DFT results

amorphous HfO2 with 6.7 OH per nm², inhibitor layer of ethanol (bound by EtOH + OH* → C2H5O* + H2O), 1.19 nm² cell
functional: optB88-vdW//r2SCAN+rVV10
remark: r2SCAN+rVV10 missed its lab check on layers' densities and losses; one patch of a glass that a learned potential made
reaction energy per added molecule (from 5 to 5.9 per nm²): -0.02 eV
reaction energy per added molecule (from 5.9 to 6.7 per nm²): 0.91 eV